Calculated properties

At the GW (G₀W₀@PBEsol) level, LiSbS2 [R-3m] (+2% uniaxial strain along [11-20]) shows a calculated band gap of 1.37 eV.

At the EAM (force field) level, W3Ta4 [R-3m] (remark: doubtful: it relaxed to a cell whose proportions differ from the given one's by over 8%) shows an elastic constant C11 of 208.3 GPa, an elastic constant C12 of 118.7 GPa, an elastic constant C13 of 75.63 GPa, an elastic constant C33 of 243.9 GPa and an elastic constant C44 of -27.13 GPa.

At the rVV10 level, ordered Hf₀.₃₇₅Zr₀.₆₂₅Si [Pm, no. 6] (lattice parameters set to Hf₃Ti₅Si₈ values) shows a density of states within about 0.4 eV of the Fermi level of 0.263 states/eV per atom.

According to HSE06@PBE, CsKMgSe2 [P-4m2] has a calculated smallest direct gap of 2.635 eV.